First-principles data

| Crystal | Symmetry | System | Theory | Remark | Substitution energy [eV] |
|---|---|---|---|---|---|
| Ba2LaRuO6 | R-3 | Rb substituting for Ba, 1 in 6 | WC | not the ground state; doubtful: it includes the strain energy of another functional's geometry | 3.4 |
| BiSbOS2 | Cmme | nitrogen incorporated on the sulfur sublattice (4-fold site), 1 out of 12 | MACE-MPA-0+D3(BJ) (machine-learned potential) | - | 3.1 |
| 2H delafossite copper aluminum oxide | - | thallium incorporated on the aluminum sublattice, 1 out of 18 | MS-B86bl | doubtful: it includes the strain energy of another functional's geometry | 8.2 |
| SnAg2MgS4 | P-42m | cadmium incorporated on the silver sublattice, 1 out of 8 | DFT-HSE06 | - | 0.0 |
| Sc4GeTe4 | C2/m | antimony incorporated on the tellurium sublattice (4-fold site), 1 out of 24 | DFT-r2SCAN | - | 1.8 |
| ilmenite zinc metastannate | - | arsenic incorporated on the tin sublattice, 1 out of 8 | DFT-r2SCAN | - | 2.9 |
| LaYNi4Ga2 | P-6m2 | Zn substituting for Ni (next to 3 Ga, 1 La, 3 Ni and 3 Y), 1 in 16 | SevenNet-0 (machine-learned potential) | - | 0.2 |
| chalcopyrite silver indium telluride | - | hafnium incorporated on the indium sublattice, 1 out of 8 | DFT-r2SCAN | - | 0.3 |
| Zr4N3 | P-1 | O substituting for N (site 1 of 2), 1 in 12 | DFT-HSE06 | - | -1.3 |
| RuFeAl2 | Fm-3m | Ge substituting for Al, 1 in 16 | DFT-PBEsol | - | 0.3 |
| Mo5RuAgAl | Pmm2 | Si substituting for Al, 1 in 4 | DFT-PBEsol | - | -0.3 |
| mitrofanovite Pt3Te4 | - | silver incorporated on the platinum sublattice (next to 3 Pt and 3 Te), 1 out of 12 | DFT-r2SCAN | - | 1.2 |
| CuRh2Ge | Fm-3m | ruthenium incorporated on the rhodium sublattice, 1 out of 16 | DFT-r2SCAN | doubtful | 0.7 |
| BaCaAs2 | P-6m2 | Si substituting for As, 1 in 16 | optB88-vdW | doubtful: it includes the strain energy of another functional's geometry | 1.9 |
| indium antimonide-IV | Cmcm | phosphorus incorporated on the antimony sublattice (6-fold site), 1 out of 12 | DFT-PBEsol | - | 0.3 |
| ZrLaGe | I4/mmm | gallium incorporated on the germanium sublattice, 1 out of 10 | DFT-HSE06 | doubtful: it includes the strain energy of another functional's geometry | 0.9 |
| NiIrBaSi2 | I-4m2 | silver incorporated on the iridium sublattice, 1 out of 5 | PET-OMat-S (machine-learned potential) | - | 2.1 |
| Al2In5PAs6 | Imm2 | hafnium incorporated on the indium sublattice (site 2 of 5), 1 out of 10 | DFT-r2SCAN | - | 0.4 |
| AlGaPdRu | F-43m | tin incorporated on the gallium sublattice, 1 out of 8 | DFT-PBEsol | - | 1.2 |
| YAgIn5 | P4/mmm | Cu substituting for Ag, 1 in 4 | DFT-HSE06 | - | -0.1 |
| YScIn6 | P4/mmm | Cd substituting for In (next to 8 In and 4 Y), 1 in 24 | DFT-HSE06 | - | 0.1 |
| Ga2Ni2Sr | Cmme | palladium incorporated on the nickel sublattice (5-fold site), 1 out of 12 | DFT-PBEsol | - | -0.9 |
| PdTiSi | Pnma | arsenic incorporated on the silicon sublattice, 1 out of 16 | DFT-HSE06 | doubtful: it includes the strain energy of another functional's geometry | 0.0 |
| HfCo2Si2 | I4/mmm | niobium incorporated on the silicon sublattice, 1 out of 10 | SCAN | doubtful: it includes the strain energy of another functional's geometry | 4.1 |